According to PET-OMat-S (machine-learned potential), LiTaPtZn (F-43m) has a shear modulus (VRH average) of 67.72 GPa, a Young's modulus (Voigt–Reuss–Hill average) of 177.9 GPa, an elastic tensor component C11 of 199.7 GPa, an elastic tensor component C12 of 138.8 GPa, an elastic tensor component C44 of 114.7 GPa and a polycrystalline Poisson's ratio ν (Hill average) of 0.314.
According to DFT (r2SCAN), InLuZn (P-62m) (at the lattice parameters of MgLuZn) has an electronic density of states near the Fermi level (within about 0.2 eV) of 0.524 states/eV per atom.
According to r2SCAN+rVV10, MgHg5Se2Te4 (Cm) (at 2 GPa) has a volume per atom of 31.1 Å3/atom.
At the HLE16 level, Cs4TlBr5 (I4) (ε_biax = +0.5% in the (001) plane) shows a one-third of the trace of the high-frequency dielectric tensor of 2.247, a n∞ (orientational average) of 1.499 and a birefringence Δn (ne − no) of -0.002.
At the DFT-LDA level, K2Pb2S3 (C2/m) shows a formation energy of -0.85 eV/atom.
According to OFR2, NiPt2Se6 (R-3) (remark: doubtful: it includes the strain energy of another functional's geometry) has a mixing energy relative to NiSe2 and PtSe2 in the P-3m1 structure of 12.24 meV atom⁻¹.
At the RPA@r2SCAN level, SiTeS (I212121) shows a formation energy of -0.43 eV/atom.
At the DFT (r2SCAN) level, YTaGa (P4/nmm) shows a formation energy of -0.44 eV/atom.
According to DFT (PBEsol), Li2GaAlO4 (I-4) has a lowest ω_opt(Γ) (< 0 if imaginary) of 246.4 cm-1, a one-third of the trace of the high-frequency dielectric tensor of 3.106, a n∞ (orientational average) of 1.762 and a birefringence Δn (ne − no) of 0.035.
At the DFT (r2SCAN) level, Cd2STe (Pmn21) (at 1 GPa) shows a lowest ω_opt(Γ) (< 0 if imaginary) of 31.32 cm-1.
At the HSE12 level, ZrTaAlC (P-3m1) shows a theoretical electronic band gap of 0.00 eV.
At the PBEsol+DMFT level, PrNiSi (P4/nmm) shows a largest long-lived d-shell local moment in the paramagnetic state of 0.075 μ_B, a largest instantaneous d-shell magnetic moment of 1.000 μ_B and a quasiparticle mass enhancement factor m*/mb of 1.135.
According to DFT (r2SCAN), Cd2Hg2Se3Te (R3m) has a volume per atom of 30.7 Å3/atom.
According to HSE12s, TaPt (Cmcm) has an electronic density of states near the Fermi level (within about 0.2 eV) of 0.520 states/eV per atom and a Fermi velocity averaged over the Fermi surface of 4.222 10⁵ m/s.
According to DFT (PBEsol), Mg2CdO3 (Immm) has a volume per atom of 10.7 Å3/atom.
According to DFT (PBEsol), CdCN2 (R-3m) (strained +1.2% in shear between [11-20] and [1-100]) has a lowest ω_opt(Γ) (< 0 if imaginary) of 190.8 cm-1, a one-third of the trace of the high-frequency dielectric tensor of 4.564 and a n∞ (orientational average) of 2.136.